DFT results

The band of the C-H stretch of CH3 bonded to N (one mode per cell) at the reacting site after the step B-O-H* + Hf(NMe2)4 → B-O-Hf(NMe2)3* + HNMe2 (earlier: BCl3 binds at O-H and loses Cl as HCl, then H2O replaces the grafted group's Cl with OH, releasing HCl (twice)) on OH-terminated α-cristobalite SiO2(101) with 4.9 single Si-OH groups per nm² (slab model with a cell area of 1.6 nm²) was studied in r2SCAN+rVV10 (remark: such values missed their lab check in r2SCAN+rVV10; the product may have lower forms), where its harm. freq. equals 3012 1/cm, its anharmonic wavenumber ν̃_anh (Morse approximation) equals 2885 1/cm and its harmonic frequency with H replaced by D equals 2226 1/cm.